HSE06 ΔSCF on r2SCAN+rVV10 geometries gives an N atom (in a molecule with no bond to the surface; bonded to 2 C and Sn; accepting an H bond from O; one of 3 alike) of intact adsorbed Sn(NMe2)4 on α-cristobalite SiO2(101) with 4.9 single silanols per nm² (coverage 0.61 per nm²) (remark: its lab check passed, but had no case like this) a N 1s core-electron binding energy (CEBE) from the adsorbate-free substrate's vacuum level on a scale anchored to one measured line of 404.65 eV.
r2SCAN+rVV10 predicts that tris(acetylacetonato)ruthenium adsorbed on amorphous Ta2O5 with 4.7 OH per nm² (1.27 nm² cell) (remark: crowded by its periodic images; one patch of a glass that a learned potential made; the slab has a lower form) has a change in the cell's dipole moment on adsorption (positive if its positive end points outward) of 0.54 e Å, a zero-point energy correction to the adsorption energy of 0.09 eV and an adsorption entropy from harmonic vibrational frequencies at 250 °C and 1 bar of -265 J/(mol K).
optB88-vdW//rev-vdW-DF2 predicts that the dissociation of adsorbed CH3CHC(O)CHCHCHCH into adsorbed CH3CHC(O)CHCHCHC and H on Ir(111) (remark: the same calculation in rev-vdW-DF2 missed its lab check) has a forward barrier E_a,fwd, referenced to the adsorbed reactant of 0.61 eV.
rev-vdW-DF2 predicts that the C(CC)CHCHCCHCH ring adsorbed on Ru(10-11) (remark: this method missed its lab check) has an E_f (vs. CH4(g), H2(g)) of 7.25 eV.
rev-vdW-DF2 gives SiHBr adsorbed on Mo(321) (remark: some starts fell apart, so it may be short-lived) an adsorbate net charge from Bader charge analysis of -0.66 e, a work function change upon adsorption at one adsorbate per 1.11 nm² of -0.01 eV and a highest adsorbate normal-mode frequency (harmonic approximation) of 1389 1/cm.
ωB97X-D3(BJ) gives gaseous IrCp(chd)⁺ (doublet, cation of: (1,3-cyclohexadiene)(cyclopentadienyl)iridium) a Hirshfeld atomic charge of Ir of 0.28 e, a Hirshfeld charge on the Cp ligand of 0.35 e, a Hirshfeld charge on the 1,3-cyclohexadiene ligand of 0.37 e, a spin population (Hirshfeld) of the iridium atom of 0.48, a Hirshfeld spin population on the Cp ligand of 0.21 and a Hirshfeld spin population on the 1,3-cyclohexadiene ligand of 0.30.
HSE06 on r2SCAN geometries gives an O atom (bonded to 1 Ga and 2 Zn; 2.81 Å from the defect) at interstitial H (charge -1; as a hydroxyl; nearest metals Zn at 2.4 Å, Ga at 2.5 Å, Zn at 3.0 Å, In at 3.2 Å and Ga at 3.3 Å) in amorphous In-Ga-Zn oxide (In:Ga:Zn = 4:2:3) (remark: such values missed their lab check; a learned potential made the glass; it may ionize in a larger cell; metals trap two of the electrons, and in HSE06 such forms are almost never as stable as charge +1; includes a lasting rearrangement of the glass) a ¹⁷O QCC (C_Q) of 5.09 MHz.
B2GP-PLYP-D3(BJ)//ωB97X-D3(BJ) gives the gas-phase dissociative electron attachment e⁻ + AlCl(OtBu) → Al(OtBu) + Cl⁻ (remark: not checked against measurements) a thermochemical threshold E_th(0 K) of -0.52 eV.
PW6B95-D3(BJ)//ωB97X-D3(BJ) predicts that the gas-phase reaction Si(CH3)3(N(CH3)2) + cyclo[OSiH2OSiH2OSiH2OSiH2] → Si(CH3)3(OSiH2OSiH2OSiH2OSiH2N(CH3)2) (second reactant: a molecular model of a siloxane ring of four Si; surface modeled: silica) (remark: not checked against measurements) has an activation enthalpy at 298 K relative to the separated reactants on the singlet surface of 84.6 kJ/mol.
HSE06 on r2SCAN geometries predicts that an O atom (bonded to 1 In and 2 Ga; 3.34 Å from the defect) at interstitial H (charge -1; as a hydroxyl; nearest metals Ga at 2.3 Å, Ga at 2.3 Å, Zn at 2.4 Å, Zn at 2.5 Å and In at 3.2 Å) in amorphous InGaZnO4 (cooled at 270 K/ps) (remark: such values missed their lab check; a learned potential made the glass; metals trap two of the electrons, and in HSE06 such forms are almost never as stable as charge +1; includes a lasting rearrangement of the glass) has a ¹⁷O QCC (C_Q) of 5.68 MHz.
DFT-r2SCAN predicts that polar orthorhombic (Pca21) HfO2 with Y on 6.25% of the cation sites and compensating vacancies on 1.56% of the O sites ((001) film at +2% biaxial strain, one quasi-random Hf30Y2O63 cell) (remark: not checked against measurements) has a cell length a of 5.366 angstrom, a b lattice parameter of 5.147 angstrom and a c-axis length of 5.034 angstrom.
ωB97M-V//ωB97X-D3(BJ) gives gaseous GeCl2(OtBu) (name: (tert-butoxo)dichlorogermanium) a proportion of Cl 3p character in the vertically ionised molecular orbital of 29 %, a proportion of Ge 4s character in the vertically ionised molecular orbital of 25 %, a proportion of Ge 4p character in the vertically ionised molecular orbital of 23 %, a proportion of O 2p character in the vertically ionised molecular orbital of 15 %, a share of the vertical-ionization hole orbital not accounted for by the isolated atoms' occupied shells of 4 % and a r.m.s. radius of the orbital that loses an electron on vertical ionisation of 2.0 angstrom.